First-principles data

Tersoff (force field) gives zinc-blende SiGe (F-43m) (-2.25% biaxial strain in the (001) plane, other dimensions held) a lowest ω_opt(Γ) (< 0 if imaginary) of 465.9 1/cm. MACE-MPA-0 (machine-learned potential) predicts that SrPbTi2O6 (I-42m) has a lowest ω_opt(Γ) (< 0 if imaginary) of -154.2 1/cm. LDA predicts that Cu2InGaO4 (P2/m) (-2% uniaxial strain along [100]) has a lowest ω_opt(Γ) (< 0 if imaginary) of 44.32 1/cm. CHGNet 0.3.0 (machine-learned potential) predicts that epsilon-FeSi ([001] axis strained uniaxially by +1.6%) has a lowest ω_opt(Γ) (< 0 if imaginary) of 79.43 1/cm. LDA predicts that ScGaAlInO6 (R3) ([0001] axis strained uniaxially by -0.75%) has a lowest ω_opt(Γ) (< 0 if imaginary) of 153.6 1/cm. PET-OMAD-S (machine-learned potential) gives LaAgO2 (R-3m) ([0001] axis strained uniaxially by -2%) a lowest ω_opt(Γ) (< 0 if imaginary) of 98.21 1/cm. PBEsol gives Sc4In3N7 (C2/m) a lowest ω_opt(Γ) (< 0 if imaginary) of 115.2 1/cm. PET-OMat-S+D3(BJ) (machine-learned potential) predicts that Al2NP (R3m) (+1.2% equibiaxial strain in (0001)) has a lowest ω_opt(Γ) (< 0 if imaginary) of 151.2 1/cm. PBEsol gives β-BeO (+2% equibiaxial strain in (001)) a lowest ω_opt(Γ) (< 0 if imaginary) of 189.8 1/cm and a mean high-frequency relative permittivity of 3.048. As measured, unstrained BeO (P63mc) has an electronic permittivity of 2.95 (square of refractive index). LDA gives B1 ScAs (+2% equibiaxial strain in (001)) a lowest ω_opt(Γ) (< 0 if imaginary) of 229.0 1/cm. MACE-MPA-0 (machine-learned potential) predicts that V2SiN2S2 (P-6m2) (-2.4% equibiaxial strain in (0001)) has a lowest ω_opt(Γ) (< 0 if imaginary) of -92.64 1/cm. MACE-MPA-0 (machine-learned potential) gives Ba3NP (Pm-3m) (on the lattice of Sr3NP) a lowest ω_opt(Γ) (< 0 if imaginary) of -96.25 1/cm. Tersoff (force field) gives ordered Ge0.25Si0.75 (C2/m) (4 GPa) a lowest ω_opt(Γ) (< 0 if imaginary) of 141.7 1/cm. rigid-ion Morse (force field) gives ordered Ge0.25Si0.75O2 (Immm) (6 GPa) a lowest ω_opt(Γ) (< 0 if imaginary) of 233.4 1/cm. PBE+D3(BJ) predicts that H4MgCdO4 (C2/m) has a lowest ω_opt(Γ) (< 0 if imaginary) of 109.4 1/cm, a mean high-frequency relative permittivity of 3.110 and an isotropically averaged refractive index n(λ → ∞) of 1.764. PET-MAD-S 1.6 (machine-learned potential) gives InGa2Sb2As (Cm) a lowest ω_opt(Γ) (< 0 if imaginary) of 52.15 1/cm.